First-principles data

compound; space group; system; functional; remark; E(pair) − E(isolated defects) [eV]
Ga8GeAs7; Fmm2, orthorhombic; two solute atoms near each other; PBEsol; doubtful; 0.198
Na8CdSb3; Cm, monoclinic; two solute atoms near each other; r²SCAN; doubtful: it includes the strain energy of another functional's geometry; -0.579
Ge3Si12P; P1; middle pair; LDA; doubtful: it includes the strain energy of another functional's geometry; 0.029
Sn6Al2Si13Ge21; P1; far pair; r²SCAN; -; 0.298
Cd4Zn4SbSe5Te2; P1, triclinic; two solute atoms near each other; r²SCAN+D3(BJ); doubtful: it includes the strain energy of another functional's geometry; -1.135
Zr4Nb2CN5; P2/m, monoclinic; two solute atoms near each other; LDA (VWN); doubtful: it includes the strain energy of another functional's geometry; 0.103
GaSn7Ge8; Cm, monoclinic; two solute atoms near each other; MACE-MPA-0 (machine-learned potential); -; 0.062
Si7P; R-3m, rhombohedral; two solute atoms far from each other; PBEsol; -; 0.045
Pb7SbS8; Cm, monoclinic; two solute atoms near each other; SevenNet-0 (machine-learned potential); -; 0.111
Si7Sb; Amm2, orthorhombic; intermediate defect pair; WC; doubtful: it includes the strain energy of another functional's geometry; 0.200
B2Si13Sn15; Cm, monoclinic; two solute atoms near each other; PET-MAD-S 1.6 (machine-learned potential); -; 0.092
Ga7FeSe8; Cm; middle pair; optB88-vdW; doubtful: it includes the strain energy of another functional's geometry; 0.013
Mg16In2Al3Sn3; P1, triclinic; two solute atoms far from each other; PET-MAD-S 1.6 (machine-learned potential); -; -0.009
Bi2V2O7Cl; P1, triclinic; intermediate defect pair; r²SCAN+rVV10; doubtful: it includes the strain energy of another functional's geometry; -0.030
Li8I7Br; Fmmm, orthorhombic; two solute atoms near each other; AM05; doubtful: it includes the strain energy of another functional's geometry; -0.018
AlSi5Ge6; Cm, monoclinic; intermediate defect pair; LDA; doubtful; 0.086
In8RuP6As3; Cm, monoclinic; two solute atoms near each other; SevenNet-0 (machine-learned potential); -; 0.078
As15Te; Cm; far pair; PBEsol; -; -0.150
Si6CN7; Pm, monoclinic; two solute atoms far from each other; PBE+D3; doubtful: it includes the strain energy of another functional's geometry; -0.057
Sc6Ga2CN7; R-3m, rhombohedral; intermediate defect pair; PET-OMat-S (machine-learned potential); -; 0.246
MgCdZn4O5Cl; P1, triclinic; two solute atoms far from each other; r²SCAN+D3(BJ)+SOC; doubtful: it includes the strain energy of another functional's geometry; 0.067
Al7SnSe6S2; P3m1, trigonal; two solute atoms near each other; r²SCAN+rVV10; doubtful: it includes the strain energy of another functional's geometry; 0.075
Nb2W2Al11Zn; Cm, monoclinic; two solute atoms near each other; PET-OMAD-S (machine-learned potential); -; 0.144
Li4Pt4ZnGa7; Amm2, orthorhombic; intermediate defect pair; PBE; doubtful: it includes the strain energy of another functional's geometry; 0.032
BC8; -; sheet, middle pair; SevenNet-0 (machine-learned potential); -; 0.270
CdPd5Au3In3Sn3; P3, trigonal; intermediate defect pair; PBEsol; doubtful: the cell, or its vacuum, may be too small for this result; -0.057
ZnAg5Sb2; Cm; close pair; PBEsol; doubtful: the reference from which the result counts may be unsound; 0.043
InSi9C10; Pm, monoclinic; two solute atoms near each other; PBE; doubtful; -0.460
W9Ga2Si16; P1; close pair; PBE; doubtful; 0.116
In6Te7Se; R3m; far pair; r²SCAN+D3(BJ); -; -0.026
Si6ON7; Pm, monoclinic; intermediate defect pair; PBEsol; -; -1.504
CdIn6As4Sb3; P1, triclinic; two solute atoms far from each other; r²SCAN+SOC; doubtful: it includes the strain energy of another functional's geometry; 0.157